{"compound": "wurtzite zinc oxide", "space_group": "P6_3mc", "system": "In_Zn–H_i complex, net spin 1 μB at charge +1 and 0 μB at charge 0, in a metastable form at charge 0", "method": "r²SCAN + one-dimensional multiphonon theory with HSE06 coupling", "remark": "one charge is never the lowest (negative U); the pair isn't bound at some charges; one charge would lose its carrier to a band; other routes probably dominate; such values missed their lab check badly, and real capture can be far faster", "direct multiphonon hole capture cross-section at 300 K, charge state 0 [cm²]": 2.6e-19}
{"compound": "zinc-blende GaAs", "space_group": "F-43m", "system": "F on As's site, net spin 0 μB at charge +2 and 1 μB at charge +1", "method": "r²SCAN + one-dimensional multiphonon theory with HSE06 coupling", "remark": "one charge is never the lowest (negative U); other routes probably dominate; such values missed their lab check badly, and real capture can be far faster", "electron capture cross section by direct multiphonon emission at 300 K for the defect in charge state +2 [cm²]": 2.7e-13}
{"compound": "wurtzite aluminum nitride", "space_group": "P6_3mc", "system": "B_Al–H_i complex, net spin 1 μB at charge 0 and 0 μB at charge -1, in a metastable form at charge 0", "method": "DD-r²SCAN + one-dimensional multiphonon theory with HSE06 coupling", "remark": "one charge is never the lowest (negative U); from an extrapolated curve; other routes probably dominate; such values missed their lab check badly, and real capture can be far faster", "direct multiphonon hole capture cross-section at 300 K, charge state -1 [cm²]": 5.4e-19}
{"compound": "HfO2", "space_group": "Pca21", "system": "C on O's site, on the O site with 4 Hf neighbours at a mean 2.18 Å, net spin 0 μB at charge +2 and 1 μB at charge +1, in a metastable form at charge +2", "method": "HSE06 + one-dimensional multiphonon theory", "remark": "such values missed their lab check badly, and real capture can be far faster", "direct multiphonon hole capture cross-section at 300 K, charge state +1 [cm²]": 1.4e-21, "direct multiphonon hole capture cross-section at 150 K, charge state +1 [cm²]": 5.1e-23, "direct multiphonon hole capture cross-section at 450 K, charge state +1 [cm²]": 1.5e-20, "direct multiphonon hole capture coefficient at 300 K for the defect in charge state +1 [cm³/s]": 9e-15, "apparent activation energy E_σ for hole capture at charge +1, from the cross-section near 300 K [eV]": 0.14}
{"compound": "HZO (HfZrO4)", "space_group": "Pc", "system": "point defect Au_Hf, net spin 1 μB at charge -2 and 0 μB at charge -3", "method": "r²SCAN + one-dimensional multiphonon theory with HSE06 coupling", "remark": "it has rearranged away from the named sites; one vibration describes it poorly; depends on where the coupling is taken; such values missed their lab check badly, and real capture can be far faster", "electron capture cross section by direct multiphonon emission at 300 K for the defect in charge state -2 [cm²]": 1.8e-19}
{"compound": "bixbyite indium(III) oxide", "space_group": "Ia-3", "system": "point defect As_O, net spin 0 μB at charge +5 and 1 μB at charge +4, in a metastable form at charge +5", "method": "DD-r²SCAN + one-dimensional multiphonon theory with HSE06 coupling", "remark": "it has rearranged away from the named sites; one charge is never the lowest (negative U); an unsure charge correction; one vibration describes it poorly; from an extrapolated curve; other routes probably dominate; such values missed their lab check badly, and real capture can be far faster", "electron capture cross section by direct multiphonon emission at 300 K for the defect in charge state +5 [cm²]": 4.8e-19}
{"compound": "wurtzite gallium nitride", "space_group": "P6_3mc", "system": "Zn_Ga–V_Ga complex, net spin 1 μB at charge +1 and 0 μB at charge 0", "method": "HSE06 + one-dimensional multiphonon theory", "remark": "the same atoms are lower as another defect; other routes probably dominate; depends on where the coupling is taken; such values missed their lab check badly, and real capture can be far faster", "electron capture cross section by direct multiphonon emission at 300 K for the defect in charge state +1 [cm²]": 4.4e-24, "electron capture cross section by direct multiphonon emission at 450 K for the defect in charge state +1 [cm²]": 3.5e-23, "direct multiphonon rate coefficient for electron capture at T = 300 K into the defect with initial charge q = +1 [cm³/s]": 1.1e-16, "E_a of the electron capture cross section around 300 K, defect initially in charge state +1 [eV]": 0.11}
{"compound": "2H-WS2", "space_group": "P63/mmc", "system": "interstitial H, net spin 0 μB at charge +1 and 1 μB at charge 0, in a metastable form at charge +1", "method": "r²SCAN + one-dimensional multiphonon theory with HSE06 coupling", "remark": "one vibration describes it poorly; such values missed their lab check badly, and real capture can be far faster", "direct multiphonon hole capture cross-section at 300 K, charge state 0 [cm²]": 2.1e-15}